BaTa₂F₆ (P3̄1m) was studied in HSE06, where its electron band mass equals 0.25 m_0.